Calculated properties

| crystal | symmetry | method | E$_{f}$ [eV atom⁻¹] |
|---|---|---|---|
| CsHoZnTe$_{3}$ | Cmcm | B3LYP | -1.33 |